[r²SCAN+rVV10] (001) Ga2AgAsSe2 surface (I-4m2, No. 119): γ_surf = 0.5 J/m^2
[Boltzmann equation in r²SCAN] mullite-type Al4Bi2O9: fractional contribution of intermode tunnelling to κ_ph at T = 300 K from the phonon Boltzmann equation in r2SCAN = 5.66 %, r2SCAN Boltzmann-transport lattice thermal conductivity anisotropy (highest/lowest direction) at 300 K = 1.23, lattice thermal conductivity along the least conductive direction at 300 K (r2SCAN) = 7.70 W/(m K), mean relative phonon linewidth at 300 K (BTE, r2SCAN) = 1.19 %, average lattice thermal conductivity at 300 K from the Boltzmann transport equation with r2SCAN = 8.77 W/(m K)
[r²SCAN+U with independent particles and r²SCAN+U's gap, at long wavelengths] NiCu2SiO5 (C2/m, No. 12): IPA birefringence Δn(0) in the static limit = 0.089, independent-particle refractive index in the long-wavelength limit = 2.01
[r²SCAN+rVV10] InLiTeS (I212121, No. 24): BTE-calculated LTC along the a axis at 300 K using r2SCAN = 4.08 W/(m K), lattice contribution to the thermal conductivity along b at 300 K (Boltzmann transport, r2SCAN meta-GGA) = 4.45 W/(m K), c-axis phonon thermal conductivity κ_ph at T = 300 K (Boltzmann transport equation, r²SCAN meta-GGA) = 5.18 W/(m K), phonon mean free path at 50% cumulative lattice thermal conductivity at 300 K (BTE, r2SCAN) = 74.5 nm, r2SCAN-BTE orientationally averaged lattice thermal conductivity at 300 K in the isotopically pure limit = 4.66 W/(m K), proportion of heat-carrying phonon scattering due to four-phonon interactions in an r2SCAN BTE calculation at 300 K = 13.5 %
[r²SCAN+rVV10] Ba2Rh2Sn (C2/c), (110) surface: γ_surf = 0.8 J/m^2
[PBEsol, for the best-conducting or the mean polarisation] Y3LiTe4 (I4/mmm, No. 139), wavelength: 633, thickness: 10: lowest plasmon excitation energy (polarization-averaged or polarized along the best-conducting direction) = 1.41 eV
[r2SCAN] CuCoMnGe2 (Pmma, No. 51): ΔH_f = -0.1 eV atom⁻¹
[r²SCAN, with independent particles] CuRuO4 (P2/c): extinction coefficient κ of the film at a wavelength of 248 nm = 1.25, optical constant n of the film at a wavelength of 248 nm = 1.88
[HSE06] MnSrAsF (P4/nmm, No. 129): calculated energy gap = 1.9 eV
[r²SCAN+rVV10] (100) defect chalcopyrite Al2CdTe4 surface (I-4, No. 82): γ_surf = 0.6 J/m^2
[r2SCAN] (100) Ti3GeO8 surface (Cmmm, No. 65): γ_surf = 0.7 J/m^2
[r2SCAN] Ga2Sc2Y2O (I4/mmm, No. 139): bulk modulus B_0 = 87 GPa